Calculated properties

Crystal  Symmetry  Functional  Calculated minimum vertical gap between the valence and conduction bands [eV]
Fe₃KO₆  Cmcm  r2SCAN+U  1.00